Calculated properties

crystal  method  nearest surface Ru distance from adsorbate O [Å]  nearest surface Ru distance from adsorbate Si [Å]  oxygen–silicon bond length in the adsorbate [Å]
OSiO adsorbate on Ru(0001)  rev-vdW-DF2  2.07  2.37  1.64